Computed values

At the SOGGA level, Co8Ni2Pt in C2/m shows a net moment of 1.38 μB/atom.
According to PBEsol, a (110) slab of BiFeBa2O6 in Fm-3m (slab thickness = 11.7 Å) (remark: not the ground state) has a net moment of 0.30 μB/atom.
According to r2SCAN, a (11-20) slab of Ni3PdCo in R3m (slab thickness = 7.6 Å) has a net moment of 0.90 μB/atom.
At the r2SCAN level, a (110) slab of CrTi2Zr2N5 in I4/mmm (slab thickness = 6.6 Å) shows a net moment of 0.32 μB/atom.